* Fe₂Ni₅Rh (Pbam, no. 55): DFT (r2SCAN) volume 11.4 Å³ per atom
* Sc6NbAl3 (P21/m): DFT (r2SCAN) volume 20.7 Å³ per atom
* ErCdNpO6 (P42nm): DFT (r2SCAN) volume 14.2 Å³ per atom
* HoNiSi2 (Cmcm): DFT (r2SCAN) volume 15.9 Å³ per atom
* Sc₂Ti₄Si₃N₃ (C2/c, no. 15): DFT (r2SCAN) volume 13.1 Å³ per atom
* Cs₃Rb₂InBr₆ (C2/m, no. 12): r2SCAN+rVV10 volume 42.5 Å³ per atom
* NiPd₅ (R32, no. 155): DFT (r2SCAN) volume 14.5 Å³ per atom
* Ba₂Au₄ZnGa₃ (P4̄m2, no. 115): DFT (r2SCAN) volume 22.8 Å³ per atom
* PbGa₂Se₂S₂ (Cccm, no. 66): r2SCAN+rVV10 volume 24.6 Å³ per atom
* Zr₂AuAl (P4/mmm, no. 123): DFT (r2SCAN) volume 19.3 Å³ per atom
* CuFeO (P4/nmm, no. 129): DFT (r2SCAN) volume 10.3 Å³ per atom
* CoNi₄Pt (Imma, no. 74): DFT (r2SCAN) volume 11.5 Å³ per atom